Computed values

DFT-PBEsol run on Pd2PtCd2O8 (space group C2/m), on the lattice of Pd2PtZn2O8 finished: median photon energy of the optical transitions = 4.052 eV
rVV10 run on BiNi4Hf4Sb3 (space group Amm2, orthorhombic) finished: electronic DOS in a window of about ±0.4 eV centered on the Fermi energy = 0.650 states/eV per atom, relative energy vs. Fmm2 ordering = 1.869 meV/atom
rSCAN run on GaNiCr4C2 (space group P-6m2, hexagonal) finished: electronic DOS in a window of about ±0.2 eV centered on the Fermi energy = 0.957 states/eV per atom
DFT-r2SCAN run on Cu4IrNb (space group F-43m, cubic) finished: computed electronic band gap = 0.00 eV
DFT-r2SCAN run on BiMgK (space group P4/nmm, tetragonal) finished: volume = 33.6 Å³ per atom
GFN1-xTB (tight binding) run on NbWS4 (space group P-6m2, hexagonal) finished: electronic DOS in a window of about ±0.2 eV centered on the Fermi energy = 0.742 states/eV per atom
DFT-PBEsol run on Fe5VS8 (space group Pm, monoclinic), -2.4% biaxial strain in the (001) plane, other dimensions held finished: electronic DOS in a window of about ±0.4 eV centered on the Fermi energy = 0.700 states/eV per atom, energy relative to the unstrained structure = 13.05 meV/atom, mean in-plane stress (negative in compression) = -6.149 GPa
rMS-RPBEl run on Pd6Ge2Si (space group P-62m, hexagonal) finished: volume = 14.6 Å³ per atom
DFT-HSE06 run on CsNa2AsO4 (space group I-42m) finished: electron effective mass = 0.42 m0
DFT-r2SCAN run on SnSeS (space group P4/mbm, tetragonal) finished: heat of formation = -0.20 eV per atom
TASK run on PAt3 (space group R-3, rhombohedral), +1.5% biaxial strain in the (0001) plane, other dimensions held finished: hole effective mass mh* harmonically averaged over directions = 1.049 m0
DFT-r2SCAN run on SrRaSTe (space group Cm, monoclinic) finished: hole effective mass mh* harmonically averaged over directions = 0.520 m0, relative energy vs. R3m ordering = 19.59 meV/atom
DFT-r2SCAN run on Mn4NiGa5 (space group P4/mmm) finished: volume = 13.2 Å³ per atom
DFT-HSE06 run on Pd5Ag2Te (space group I4mm) finished: electronic DOS in a window of about ±0.2 eV centered on the Fermi energy = 0.258 states/eV per atom, arithmetic mean of the Voigt and Reuss shear moduli = 12.34 GPa, E_Hill = 35.78 GPa, elastic tensor component C11 = 117.5 GPa, elastic tensor component C12 = 115.7 GPa, elastic tensor component C13 = 109.6 GPa
DFT-PBEsol run on Pb2ZnWO6 (space group I4/m) finished: median photon energy of the optical transitions = 5.289 eV
DFT-HSE06 run on TaNb11 (space group Cmmm, orthorhombic), at 3 GPa finished: computed electronic band gap = 0.00 eV